formula	space group	theory	HSE06 electronic dielectric constant
Na2TiF6	P321	HSE06, on the structure from r²SCAN+rVV10	2.01